{"compound": "amorphous In-Ga-Zn oxide (In:Ga:Zn = 1:3:6)", "system": "Zn atom (bonded to 4 O; 3.71 Å from the defect) at interstitial H (charge -1; as H on metal; nearest metals Ga at 1.6 Å, Zn at 2.1 Å, In at 2.7 Å, Zn at 3.2 Å and Ga at 3.3 Å)", "method": "r²SCAN", "remark": "such values missed their lab check; a learned potential made the glass; usually not the lowest form at this charge; includes a lasting rearrangement of the glass", "⁶⁷Zn NMR quadrupolar coupling parameter C_Q [MHz]": -23.8, "asymmetry ηQ of the quadrupole coupling tensor": 0.78}
{"compound": "hydroxylated MgO(111), with 13.1 bridging OH per nm²", "system": "band of the O-H stretch of OH bonded to three Mg (6 modes per cell) at the reacting site before the step O-H* + HfCl4 → O-HfCl3* + HCl, A_cell = 0.9 nm²", "method": "rev-vdW-DF2", "remark": "such values missed their lab check in r2SCAN+rVV10", "mean harmonic wavenumber weighted by IR intensity [1/cm]": 3778}